Computed values

Task: estimate the r²SCAN result for a (100)-oriented surface of tetragonal Ca$_3$Pd$_2$ intermetallic (P4/mbm, tetragonal) (15.4 Å thick layer).
Answer: E$_{vac}$ − E$_F$ 3.00 eV

Q: What does LDA give for a (10-10)-oriented surface of trigonal Mo$_2$Zn intermetallic (P-3m1, trigonal) (11.5 Å thick layer)?
A: The density of states within about 0.2 eV of the Fermi energy is 0.771 states/eV per atom.

Q: What does PBEsol give for a neutral Cu antisite on the S site ($\mathrm{Cu_{S}}$) in orthorhombic VCu$_3$S$_2$Te$_2$ (Cmm2, orthorhombic) (vs. pure elements, 32 atoms/cell)?
A: The ΔE$_f$ is 4.19 eV.

Q: What does HSE06 give for a (110)-oriented surface of cubic cesium vanadium chloride (CsVCl$_6$) (F-43m, cubic) (10.6 Å thick layer)?
A: The mean distance to the closest neighbouring atom is 2.407 Å, the slab thickness d between the centres of the outermost atoms is 10.67 Å and the shortest nearest-neighbor distance is 2.201 Å.

Q: What does BLYP give for the (010) surface of Ru3Ga2Al (Cmmm) (6.3 Å film) (remark: doubtful: it includes the strain energy of another functional's geometry)?
A: The specific surface energy is 1.00 J/m^2.

Task: estimate the BEEF-vdW result for Y substituting for Ti in ilmenite-type ZnTiO3 (R-3) (1 in 8).
Answer: calculated widest band gap in the vicinity of the Fermi level 2.937 eV and calculated ε(lowest unoccupied) − ε(highest occupied) 0.000 eV
Experiment gives undoped ZnTiO3 (R-3) a band gap of 3.1 eV.

Q: What does SevenNet-l3i5 (machine-learned potential) give for Sc2Te3 (R-3)?
A: The formation enthalpy is -1.25 eV atom⁻¹.

Task: estimate the PBEsol result for Fe3As (P63/mmc).
Answer: lattice parameter a 5.008 Å, c-axis lattice parameter 4.213 Å, ρ 8.801 g cm⁻³, mean distance to the closest neighbouring atom 2.490 Å and shortest nearest-neighbor distance 2.486 Å

Q: What does PBEsol give for a neutral Ca vacancy defect ($\mathrm{Vac_{Ca}}$) in tetragonal Mg$_5$Ca$_2$As$_3$N$_2$ (I4/mmm, tetragonal) (cell size N$_{atoms}$ = 24)?
A: The density of states within about 0.4 eV of the Fermi energy is 0.581 states/eV per atom.

Task: estimate the r²SCAN result for a neutral Ti antisite on the vanadium site ($\mathrm{Ti_{V}}$) (site 3 of 3) in rhombohedral titanium vanadium oxide (TiV$_3$O$_6$) (R3m, rhombohedral) (vs. pure elements, 30 atoms/cell) (remark: doubtful).
Answer: ΔE$_f$ -1.46 eV

Task: estimate the HSE12 result for tetragonal ScTiAg$_4$ intermetallic (P4/mmm, tetragonal).
Answer: calculated E$_g$ 0.00 eV

Task: estimate the HSE06 result for a thin (110)-oriented layer of YMnAu$_4$ intermetallic (film thickness ~8 Å).
Answer: E$_{vac}$ − E$_F$ 4.00 eV

Q: What does HSE06 give for a (11-20)-oriented surface of trigonal magnesium cadmium selenide (MgCd$_2$Se$_3$) (P-3m1, trigonal) (7.9 Å thick layer)?
A: The calculated E$_g$ is 1.20 eV.

Q: What does MACE-MPA-0 (machine-learned potential) give for a neutral Ir antisite on the Ga site ($\mathrm{Ir_{Ga}}$) in tetragonal Ir$_2$Zn$_2$Ga intermetallic (P4/mbm, tetragonal) (vs. pure elements, 30 atoms/cell)?
A: The ΔE$_f$ is 1.92 eV.

Task: estimate the r²SCAN result for a N-on-O substitution ($\mathrm{N_{O}}$) (site 1 of 4) in monoclinic Zn$_2$Si$_3$O$_8$ (C2/m, monoclinic) (1 out of 24).
Answer: lattice parameter a 11.42 Å, cell parameter along the b axis 2.765 Å, c-axis lattice parameter 9.570 Å, mean dopant–neighbour distance over the 3 closest atoms 1.854 Å and relative change in mean atomic volume 0.424 %

Q: What does r²SCAN give for Ti substituting for Zr (next to 3 Ir and 4 P) in Zr2IrP (P-1) (1 in 16)?
A: The density of states within about 0.4 eV of the Fermi energy is 0.634 states/eV per atom.

Task: estimate the TASK result for a (001)-oriented surface of monoclinic CdAs$_2$ (cadmium diarsenide) (P2$_1$/c, monoclinic) (12.3 Å thick layer).
Answer: EA 4.57 eV

Task: estimate the r2SCAN+SOC result for Nb substituting for Ta in TaWN (P4/nmm) (1 in 8).
Answer: density of states within about 0.4 eV of the Fermi energy 0.252 states/eV per atom

Q: What does HSE06 give for a (100)-oriented surface of tetragonal silver zinc vanadium oxide (AgZnVO$_4$) (I-4, tetragonal) (10.1 Å thick layer)?
A: The mean distance to the closest neighbouring atom is 1.806 Å, the slab thickness d between the centres of the outermost atoms is 9.973 Å and the shortest nearest-neighbor distance is 1.630 Å.

Task: estimate the LDA result for a neutral Sn antisite on the Ti site ($\mathrm{Sn_{Ti}}$) in monoclinic SnTiSe$_2$Te$_2$ (P2/m, monoclinic) (cell size N$_{atoms}$ = 24).
Answer: density of states within about 0.4 eV of the Fermi energy 0.470 states/eV per atom

Q: What does r²SCAN give for the (100) surface of ScSeS (P-1) (14.9 Å film)?
A: The ionization potential is 4.82 eV.

Task: estimate the r²SCAN result for trigonal magnesium beryllium nitride (MgBe$_2$N$_2$) (P-3m1, trigonal).
Answer: formation enthalpy -1.21 eV atom⁻¹

Task: estimate the PBEsol+D3(BJ) result for hexagonal ZnTe (zinc telluride) (P6$_4$22, hexagonal).
Answer: calculated widest band gap in the vicinity of the Fermi level 0.433 eV and calculated ε(lowest unoccupied) − ε(highest occupied) 0.433 eV
As measured, ZnTe (F-43m) has a band gap of 2.3 eV (300 K).

Q: What does r²SCAN give for trigonal Y$_3$PtIn$_5$ intermetallic (P31m, trigonal)?
A: The lattice parameter a is 7.487 Å and the c-axis lattice parameter is 4.456 Å.

Q: What does MACE-MPA-0 (machine-learned potential) give for orthorhombic lanthanum lutetium iridium telluride (La$_2$Lu$_4$IrTe$_2$) (Amm2, orthorhombic)?
A: The formation enthalpy is -0.79 eV atom⁻¹.

Task: estimate the PET-OMAD-S (machine-learned potential) result for orthorhombic Ta$_5$W intermetallic (Cmmm, orthorhombic).
Answer: volume 17.3 A^3/atom

Q: What does PBEsol+DMFT give for RhPdGa (I4mm)?
A: The max. long-lived d moment (PM state) is 0.079 μB, the maximum equal-time d-shell moment is 1.199 μB and the mass enhancement factor is 1.141.

Task: estimate the r²SCAN result for orthorhombic perovskite calcium ruthenium trioxide (remark: doubtful: it includes the strain energy of another functional's geometry).
Answer: formation enthalpy -2.05 eV atom⁻¹

Task: estimate the PBEsol result for an Ag-on-Y substitution ($\mathrm{Ag_{Y}}$) in tetragonal YB$_4$ (yttrium tetraboride) (P4/mbm, tetragonal) (1 out of 8).
Answer: density of states within about 0.4 eV of the Fermi energy 0.137 states/eV per atom

Task: estimate the PET-OMat-S (machine-learned potential) result for neutral H at an interstitial site ($\mathrm{H_{i}}$) in tetragonal platinum silicide (Pt$_4$Si) (P4/nmm, tetragonal) (40-atom simulation cell, Si-rich chemical potentials).
Answer: ΔE$_f$ 0.32 eV

Task: estimate the mBEEF result for monoclinic InScZn$_2$K$_2$Cl$_{12}$ (C2, monoclinic) (remark: doubtful: it includes the strain energy of another functional's geometry).
Answer: formation enthalpy -1.78 eV atom⁻¹

Q: What does v2-sregTM give for a MnP-type zirconium monotelluride(110) slab (Pnma, orthorhombic) (6.7 Å thick layer) (remark: doubtful: the cells may differ in a second way, such as a distortion that only some of them made, so their differences needn't come from the stated change)?
A: The E$_{vac}$ − E$_F$ is 3.77 eV.